DFT results

With r2SCAN, we obtain for a substitutional iridium impurity at the silicon site (site 2 of 3) in moissanite-6H (silicon carbide) (substitution level 1/24) (remark: doubtful) a net spin moment of the cell of 0.500 μB and a largest spin moment on one atom of 0.142 μB.
With r²SCAN+rVV10, we obtain for Cd substituting for Ga in Rb3GaF6 (space group P-1) (1 in 4) a net spin moment of the cell of 1 μB and a largest spin moment on one atom of 0.203 μB.
With r2SCAN, we obtain for tetragonal manganese distannide (space group I4/mcm) (remark: doubtful) a net spin moment of the cell of 27.23 μB.
With optPBE-vdW, we obtain for a neutral F vacancy in MnS2O6F2 (space group P-3) (33-atom cell) a net spin moment of the cell of 14 μB and a largest spin moment on one atom of 4.371 μB.
With OFR2, we obtain for a substitutional rhenium impurity at the germanium site in pyrochlore indium germanate (substitution level 1/8) (remark: doubtful: the moment doesn't fit the electron count, so bands are partly filled on this k-mesh) a net spin moment of the cell of 2.889 μB and a largest spin moment on one atom of 2.250 μB.
With PBEsol, we obtain for a substitutional cobalt impurity at the zinc site (site 1 of 2) in monoclinic zinc diarsenide (substitution level 1/8) (remark: doubtful: the moment doesn't fit the electron count, so bands are partly filled on this k-mesh) a net spin moment of the cell of 1.824 μB and a largest spin moment on one atom of 1.268 μB.
With PBEsol, we obtain for a substitutional arsenic impurity at the tellurium site in tetragonal LaYO2Te (space group I4mm) (substitution level 1/5) (remark: doubtful) a net spin moment of the cell of 0.369 μB and a largest spin moment on one atom of 0.158 μB.
With MS0, we obtain for a substitutional niobium impurity at the cadmium site in zinc blende cadmium telluride (space group F-43m) (doped with 12.5% niobium) a net spin moment of the cell of 2.926 μB and a largest spin moment on one atom of 1.802 μB.
Calculations on V substituting for Ag in chalcopyrite AgInS2 (space group I-42d) (25% V) with TASK (remark: doubtful: the moment doesn't fit the electron count, so bands are partly filled on this k-mesh) yield a net spin moment of the cell of 3.814 μB and a largest spin moment on one atom of 2.751 μB.
With r2SCAN, we obtain for a substitutional calcium impurity at the zirconium site in orthorhombic zirconium dioxide (space group Pca21) (doped with 12.5% calcium) a net spin moment of the cell of 2 μB and a largest spin moment on one atom of 0.488 μB.
Calculations on As substituting for S (site 1 of 2) in SrB2S4 (space group P2/m) (1 in 16) with AM05 yield a net spin moment of the cell of 1 μB and a largest spin moment on one atom of 0.186 μB.
Calculations on a neutral scandium-on-sodium antisite defect (site 2 of 2) in rhombohedral Na2LiScCl6 (space group R3) (periodic cell with 40 atoms) with r²SCAN+D3(BJ)-ATM yield a net spin moment of the cell of 2 μB and a largest spin moment on one atom of 0.516 μB.
Calculations on a substitutional lanthanum impurity at the europium site (site 3 of 3) in B-type europia (substitution level 1/12) with HSE06 yield a net spin moment of the cell of 66 μB and a largest spin moment on one atom of 5.961 μB.
Calculations on a neutral indium vacancy in orthorhombic In2GaAlN4 (space group Amm2) (periodic cell with 32 atoms) with PBEsol yield a net spin moment of the cell of 3 μB and a largest spin moment on one atom of 0.574 μB.
With rVV10, we obtain for a substitutional silicon impurity at the bismuth site (site 3 of 3) in monoclinic Bi3InS6 (space group Cm) (substitution level 1/9) (remark: doubtful) a net spin moment of the cell of 0.375 μB and a largest spin moment on one atom of 0.040 μB.
With r2SCAN, we obtain for the neutral copper interstitial in orthorhombic YSO (space group Cmce) (periodic cell with 36 atoms) (remark: doubtful) a net spin moment of the cell of 0.333 μB and a largest spin moment on one atom of 0.093 μB.
With r2SCAN, we obtain for a neutral bromine vacancy (12-fold site) in layered antiperovskite Li7O2Br3 (periodic cell with 24 atoms) a net spin moment of the cell of 1 μB and a largest spin moment on one atom of 0.034 μB.
Calculations on the neutral oxygen self-interstitial in trigonal ZnV2O4 (space group P3m1) (periodic cell with 42 atoms) with HSE12 yield a net spin moment of the cell of 22 μB and a largest spin moment on one atom of 1.668 μB.
With AM05, we obtain for a neutral lead-on-sulfur antisite defect (next to 6 Pb) in trigonal BaPb2S3 (space group P-3m1) (periodic cell with 24 atoms) (remark: doubtful: the moment doesn't fit the electron count, so bands are partly filled on this k-mesh) a net spin moment of the cell of 1.668 μB and a largest spin moment on one atom of 0.643 μB.
Calculations on a substitutional bromine impurity at the sulfur site (3-fold site) in monoclinic Ag2Cr2SiS6 (space group C2/m) (substitution level 1/18) with r2SCAN (remark: not the ground state) yield a net spin moment of the cell of 17 μB and a largest spin moment on one atom of 2.766 μB.
Calculations on Au substituting for S (site 1 of 3) in HfS3 (space group P21/m) (1 in 24) with rVV10 (remark: doubtful) yield a net spin moment of the cell of 0.333 μB and a largest spin moment on one atom of 0.120 μB.
With r2SCAN, we obtain for a substitutional barium impurity at the potassium site in perovskite potassium vanadium trifluoride (space group Pm-3m) (substitution level 1/8) (remark: not the ground state) a net spin moment of the cell of 24.93 μB and a largest spin moment on one atom of 2.471 μB.
Calculations on a substitutional rhenium impurity at the manganese site in cubic WMn4Al (space group F-43m) (substitution level 1/16) with MS-PBEl (remark: doubtful) yield a net spin moment of the cell of 15.11 μB.
With r²SCAN+rVV10, we obtain for a substitutional titanium impurity at the yttrium site in monoclinic YScO4 (space group Cm) (doped with 25% titanium) a net spin moment of the cell of 1 μB and a largest spin moment on one atom of 0.228 μB.
With HSEsol, we obtain for a neutral tellurium vacancy in tetragonal CrPd5Te (space group P4/mmm) (periodic cell with 28 atoms) (remark: not the ground state) a net spin moment of the cell of 15.26 μB and a largest spin moment on one atom of 3.629 μB.
Calculations on a substitutional phosphorus impurity at the oxygen site (3-fold site) in monoclinic RbH3O2 (space group Cc) (substitution level 1/12) with MS1 yield a net spin moment of the cell of 1 μB and a largest spin moment on one atom of 0.356 μB.
Calculations on a substitutional manganese impurity at the niobium site in trigonal niobium digermanide (space group P3212) (substitution level 1/9) with r2SCAN (remark: doubtful) yield a net spin moment of the cell of 3.414 μB.
Calculations on Ge substituting for In (site 4 of 4) in CdIn4P4S (space group R3m) (1 in 16) with PBEsol (remark: doubtful: the moment doesn't fit the electron count, so bands are partly filled on this k-mesh) yield a net spin moment of the cell of 0.555 μB and a largest spin moment on one atom of 0.073 μB.
Calculations on a neutral Ge vacancy in AgBGeO4 (space group I-4) (28-atom cell) with vdW-DF2 yield a net spin moment of the cell of 4 μB and a largest spin moment on one atom of 0.495 μB.
With AK13, we obtain for a neutral aluminum-on-phosphorus antisite defect (next to 3 Al and 1 Ga) in monoclinic GaAl3P3As (space group Pm) (periodic cell with 32 atoms) (remark: doubtful) a net spin moment of the cell of 1.999 μB.
With WC, we obtain for N substituting for O (site 1 of 2) in CdBi2PbO6 (space group R3) (1 in 24) a net spin moment of the cell of 1 μB and a largest spin moment on one atom of 0.661 μB.
With MS-PBEl, we obtain for a substitutional manganese impurity at the silicon site in chalcopyrite-type zinc silicon phosphide (substitution level 1/10) a net spin moment of the cell of 3 μB and a largest spin moment on one atom of 3.284 μB.